{"formula": "O₂* dissociation to 2 O* on CO/Ru(0001) at a coverage of 5.9 CO/nm²", "case": "A = 1.02 nm²", "xc": "harmonic transition-state theory on r²SCAN+rVV10//rev-vdW-DF2", "remark": "the same calculation in rev-vdW-DF2 missed its lab check on clean surfaces' barriers; no saddle, as the path falls straight to the products", "log10 kb (s⁻¹ per site, unit coverages) at 300 °C": -20.6}